Simulation summary

Si2N2O (space group Cmc21), P atom occupying a Si lattice site adjacent to H in an interstitial position, charge +1, spin 1/2, about C1 symmetry, nucleus: Si with 1 O at 1.61 Å and 3 N at 1.71 to 1.78 Å, 2.88 Å from the atom with the most spin / hybrid DFT (HSE06) (remark: this charge is never the stable one; the isotropic part lacks core polarization) / ²⁹Si Fermi contact term -1.43 MHz / b(²⁹Si) (A∥ = a + 2b) -0.51 MHz
beta-Si3N4 (space group P63/m), Ge on Si's site next to O on N's site, charge 0, spin 1/2, on the N site with 3 Si at a mean 1.73 Å, about Cs symmetry, nucleus: Si with 4 N at 1.71 to 1.74 Å, 2.9 Å from the atom with the most spin, mean of 2 alike / PBEsol on HSE06 geometries (remark: this charge is never the stable one; the isotropic part lacks core polarization) / ²⁹Si Fermi contact term 4.17 MHz / b(²⁹Si) (A∥ = a + 2b) -0.44 MHz
4H-SiC, Fe atom occupying a Si lattice site, 4H polytype, charge -2, spin 2, on the hexagonal site of Si, about Cs symmetry, nucleus: Si with 4 C at 1.82 to 1.91 Å, 3.07 Å from the atom with the most spin, mean of 3 alike / r2SCAN on HSE06 geometries (remark: sensitive to the k-mesh; the isotropic part lacks core polarization) / ²⁹Si Fermi contact term -7.22 MHz / b(²⁹Si) (A∥ = a + 2b) -0.51 MHz
Si, In at a substitutional site adjacent to the vacancy, charge -1, spin 1, about D3d symmetry, nucleus: Si with 4 Si at 2.36 to 2.38 Å, 3.94 Å from the atom with the most spin, mean of 6 alike / DD-PBE0 on HSE06 geometries (remark: the isotropic part lacks core polarization) / ²⁹Si Fermi contact term -4.94 MHz / b(²⁹Si) (A∥ = a + 2b) -0.88 MHz